At the r2SCAN+rVV10 level, the reaction WF6 → WF5* + F* on Mo (110), bare (1.12 nm² cell) shows a dTS(W–F) of the bond cleaved in the reaction of 2.53 Å, a lower bound on the magnitude of the imaginary vibrational frequency at the transition state of 116 cm^-1 and a zero-point energy correction to the transition-state energy relative to the separated reactants of -0.03 eV.
At the r2SCAN+rVV10 level, the etch step *WO + *F → WOF(g) (the W is an adatom, and takes F from the terrace) on W(110) with 3.5×10¹⁴ cm⁻² F adsorbed on the terrace (1.13 nm² cell) (remark: the saddle may be that of another motion) shows a tungsten-fluorine distance in the transition-state geometry, for the bond that forms of 3.15 Å, a r(W-F) at the TS, bond broken of 2.56 Å and a lower bound on ν‡, the imaginary frequency at the saddle point of 174 cm^-1.